| Compound | Symmetry | System | Functional | Result |
|---|---|---|---|---|
| Cs2SrSiTe4 | P212121 | temperature: 300 | Boltzmann equation in PET-MAD, on a structure that the potential relaxed and DFT didn't | off-diagonal share of the lattice thermal conductivity at 300 K in an MLIP-based BTE calculation 56.29 %; 4-phonon scattering normalised by total scattering for heat-transporting modes at 300 K (phonon Boltzmann equation, MLFF) 12.1 %; mean free path above which phonons carry half of the heat at 300 K (Boltzmann transport, machine-learned potential) 5.6 nm; a-axis lattice thermal conductivity at 300 K (BTE, machine-learned potential) 0.23 W/m-K; κph,b (300 K, MLIP + BTE) 0.20 W/m-K; κL,c(300 K) from MLIP + phonon BTE 0.24 W/m-K |
| Zr4Pt2N | Fd-3m | - | r²SCAN | formation energy per atom -1.31 eV atom⁻¹ |
| MgAl4 | P-3m1 | - | r²SCAN+rVV10 | formation energy per atom 0.05 eV atom⁻¹ |
| Ca3Hg3Sb4 | Cmc2_1 | - | HSE | calculated E_gap 0.00 eV |
| Ag2Mo3Te6 | P-31m | - | r²SCAN+rVV10, with independent particles | k_film(365 nm) 2.16; film n at 365 nm 3.65 |
| ScTe6Y | Amm2 | - | r²SCAN+rVV10, for the best-conducting or the mean polarisation | lowest plasmon resonance energy (max-conductivity or avg. polarization) 16.63 eV |
| Lu2AsTe | P63/mmc | - | r²SCAN+rVV10 | crystallographic density Dx 9.29 g cm⁻³; decomposition energy (negative if stable) -77 meV atom⁻¹; crystal binding energy relative to isolated atoms 5.30 eV atom⁻¹; density of states at the Fermi level 0.40 per eV per atom |
| B4CScTi2 | R-3m | - | r²SCAN | ρ(300 K) 9.7 micro-ohm cm |